Calculated properties

Crystal; Space group; Case; Theory; Remark; Result
one hydrogen atom introduced into the amorphous Ru80P20 structure; -; averaged over structural models; r2SCAN on a learned potential's geometries; "a learned potential made the glass; too high, as those sites weren't relaxed in DFT"; median ΔE_site of the other sites above the global-minimum site 0.53 eV
magnesium-doped monoclinic Hf0.5Zr0.5O2, S.G. P21/c, 3.12% cation-site doping, O-site vacancies 1.56% compensating and 1.56% uncompensated; -; unstressed, disorder represented by a single Zr16Hf15MgO62 quasirandom cell; r2SCAN+rVV10; -; "mean Born charge of magnesium 2.35 e; mean Born charge of hafnium 5.15 e; mean Born charge of zirconium 5.12 e; mean Born charge of oxygen -2.60 e"
HfZrO4; Pc; Y on Hf's site, polar orthorhombic phase, Hf and Zr in alternate (001) planes, charge 0, spin 1/2, about C1 symmetry, nucleus: O with 2 Hf at 2.06 to 2.12 Å and 1 Zr at 2.18 Å, 2.7 Å from the atom with the most spin; HSE06; "a lower, rearranged state exists; the defect's images may have set the spin's place"; integrated p spin density inside the atomic PAW sphere 0.037 electrons
hydroxylated (101) face of α-cristobalite SiO2 with 4.9 OH nm⁻² present as single silanols; -; "band of the rock of CH3 bonded to Mo (mixed with the Mo-C stretch of CH3 bonded to Mo; the lower in wavenumber of 2 such; one mode per cell) at the reacting site after the step O-MoCl4* + AlMe3 → O-MoMeCl3* + AlMe2Cl (earlier: MoCl5 binds at O-H and loses Cl as HCl), computational cell 1.6 nm² in area"; PBEsol; "not checked against measurements; the product may have lower forms"; IR intensity per cell from the dynamic dipole normal to the surface 3.8 km/mol
monoclinic hafnium dioxide; P21/c; point defect Fe(i), overall spin moment 3 μB when the defect charge is +3, 4 μB when it is +2; r²SCAN; "the spin is unsure; a lower electronic state was found; the host also self-traps holes; such energies were too low in their lab check"; "E_em for hole capture at q = +2 (vertical, if radiative) 0.31 eV; vertical photoionisation energy for hole release from charge state +3 2.73 eV"
alpha-arsenic(III) telluride; C2/m; point defect Ti(As), 4i lattice site bonded to 6 Te, mean bond length 2.87 Å, formation energies referenced to the elements in their standard phases; r2SCAN+rVV10 with HSE06 band edges; not checked against measurements; "defect formation energy at mid-gap -2.16 eV; thermodynamically stable charge state at E_F = E_VBM + E_g/2 1 e"
an As vacancy near the interface of HfO2 on In-terminated InAs(001); -; 5.0 Å into the InAs from interface 1, the upper cation-terminated (001) face of InAs against HfO2, at a site bonded to 4 In; TASK; "one site in one model; the defect moves or rebonds away from this site; not converged with the cell's size; the same calculation in HSE06 missed its lab check"; spacing of the (q/q−1) and (q+1/q) charge transition levels, U_eff = ε(q/q−1) − ε(q+1/q), at q = -2 -0.19 eV
polar orthorhombic (Pca21) Hf0.5Zr0.5O2 with Zn on 3.12% of the cation sites and compensating vacancies on 1.56% of the O sites; -; (111) film at -2% biaxial strain, one quasi-random Zr16Hf15ZnO63 cell, uniform polarization reversal with the polar and spacer layers swapping roles; r2SCAN+rVV10; -; "mean anion shift relative to the cation sublattice 0.571 angstrom; anion effective charge Z_eff averaged over its displacement -1.96 e"
the reaction HCOOH* → HCO* + OH* on Ru(10-15) precovered with 5.9 C2H5 per nm²; -; 1.35 nm² cell; harmonic transition-state theory on r2SCAN+rVV10//rev-vdW-DF2; "the same calculation in rev-vdW-DF2 missed its lab check on clean surfaces' barriers; the layer rearranges into a higher form than its reference, and a lower one may exist; the layer rearranges into a lower form than its reference; the layer has a lower arrangement that the search missed; the barrier may be too high, as the path starts above the reactants' lowest state; the search may have missed a lower arrangement of the layer"; log10 k_b (s⁻¹ per site, unit coverages) at 300 °C -0.8
wolfram; Pm-3n; Ga diffusion by exchange with a vacancy, on the W sublattice, in a pair with one W vacancy; optB86b-vdW on r2SCAN geometries; not checked against measurements; "migration barrier in all three dimensions 2.78 eV; highest saddle-point energy for solute jumps, relative to the most stable solute–vacancy pair 1.86 eV; impurity–vacancy binding energy (positive if attractive) 0.27 eV"
amorphous Al2O3 film between (110)-oriented molybdenum electrodes; -; "Al atom (bonded to 3 O at 1.81 to 1.83 Å and 1 Mo at 2.70 Å; 2.3 Å into the amorphous Al2O3 from the electrode's outer plane) in a stack"; PBEsol ΔSCF on r2SCAN geometries; "atoms' shifts narrowly missed their lab check; one small model of the interface; the stack has a lower, rebuilt form; the shift's zero is unsure by a few tenths of an eV; the frozen core made Al's shifts 12% off in test molecules"; "Al 2p core-electron binding energy shift (ΔCEBE), zeroed at the mean for amorphous Al2O3 lying 3 to 5.5 Å from the metal -1.18 eV; initial-state contribution to the Al 2p core-level shift relative to the mean line in the amorphous Al2O3 at 3 to 5.5 Å from the metal -0.09 eV; final-state (relaxation) component of the Al 2p chemical shift referenced to the mean peak position in amorphous Al2O3 at 3 to 5.5 Å from the metal -1.09 eV"
single C atom on suspended graphene containing a hexavacancy (one C6 ring removed); -; at the landing position; rev-vdW-DF2 on r2SCAN+rVV10 geometries; -; "total magnetic moment μ_tot (spin contribution) 1.96 Bohr magnetons; largest antiparallel local magnetic moment (magnitude, within the PAW sphere) 0.50 Bohr magnetons; μ_max (PAW sphere) 0.72 Bohr magnetons"
wurtzite ZnO; P63mc; Re on Zn's site, charge +3, spin 1, about C3v symmetry, nucleus: Zn with 4 O at 1.90 to 2.23 Å, 3.11 Å from the atom with the most spin, mean of 3 alike; DD-PBE0 on HSE06 geometries; the isotropic part lacks core polarization; "⁶⁷Zn isotropic hyperfine interaction A_iso 10.3 MHz; Zn-67 anisotropic HFCC A_dip (A∥ = A_iso + 2A_dip) 0.35 MHz"
4H-carborundum; -; Ge(Si)–B(C) center, 4H polytype, charge 0, spin 1/2, on the hexagonal site of Si and the quasi-cubic site of C, about C1 symmetry, nucleus: B with 3 Si at 1.91 to 1.98 Å and 1 Ge at 2.01 Å, part of the defect and with the most spin; r2SCAN on HSE06 geometries; in a test radical the isotropic part was over 25% off the all-electron value; "isotropic component of the boron-11 hyperfine interaction 29.8 MHz; A_dip(¹¹B) (A∥ = A_iso + 2A_dip) 20.5 MHz"
GaSb; F-43m; in shear on (110) along [001], other stresses relaxed; RPBE; -; "true stress in shear at 21% strain 6.18 GPa; true stress in shear at 24.5% strain 6.68 GPa; true stress in shear at 28% strain 6.94 GPa; true stress in shear at 31.5% strain 6.74 GPa"
gaseous ZrCl2(NEt2); -; name: dichloro(diethylamido)zirconium; G0W0@ωB97X-D3(BJ)//ωB97X-D3(BJ); not checked against measurements; "binding energy of the occupied level numbered 1 from the HOMO, degenerate sets counted once 7.0 eV; binding energy of the occupied level numbered 2 from the HOMO, degenerate sets counted once 9.2 eV; binding energy of the occupied level numbered 3 from the HOMO, degenerate sets counted once 11.2 eV; binding energy of the occupied level numbered 4 from the HOMO, degenerate sets counted once 11.4 eV; binding energy of the occupied level numbered 5 from the HOMO, degenerate sets counted once 11.6 eV; binding energy of the occupied level numbered 6 from the HOMO, degenerate sets counted once 12.1 eV"